Crystal	Symmetry	Method	Remark	Energy relative to the composition-weighted average of BeO and MgO in their P63mc forms [meV/atom]
Mg3BeO4	Cm, monoclinic	MACE-MPA-0 (machine-learned potential)	doubtful: the cell and its end members may not have kept one structure	103.2